Computed values

- amorphous InGaZnO4, Ga atom (bonded to 4 O; 3.90 Å from the defect) at interstitial H (charge -1; as H on metal; nearest metals In at 1.9 Å, In at 2.0 Å, Zn at 3.3 Å, Zn at 3.3 Å and Ga at 3.3 Å): r²SCAN (remark: such values missed their lab check; a learned potential made the glass; usually not the lowest form at this charge) ⁷¹Ga quadrupole coupling constant (C_Q) 26.8 MHz, electric field gradient asymmetry parameter 0.40
- amorphous In-Ga-Zn oxide (In:Ga:Zn = 1:2:1), Ga atom (bonded to 4 O; 3.14 Å from the defect) at an O vacancy holding one H (charge -1; as H on metal; the missing O was bonded to 1 In, 2 Ga and 1 Zn; nearest metals Zn at 1.8 Å, In at 2.2 Å, Ga at 2.4 Å, Ga at 3.1 Å and Zn at 3.4 Å): r²SCAN (remark: such values missed their lab check; a learned potential made the glass; it may ionize in a larger cell; metals trap two of the electrons, and in HSE06 such forms are almost never as stable as charge +1; the sign means little, as η is near 1) ⁷¹Ga quadrupole coupling constant (C_Q) 14.8 MHz, electric field gradient asymmetry parameter 0.93